Computed values

According to rev-vdW-DF2, subsurface interstitial H under the Ru(0001) surface (the most weakly bound atom of an adsorbed layer of 15.7 H atoms/nm² (9 per cell), with the others left on the surface, most stable site up to 2.15 Å deep) (remark: this method missed its lab check on pure metals) has a ΔE relative to on-surface H of 0.89 eV.